Simulation summary

La8Ge5Sb (space group I-4, no. 82), neutral lanthanum self-interstitial, supercell size: 28 atoms by r2SCAN+SOC => N(E) within ~0.4 eV of E_F 0.644 states/eV per atom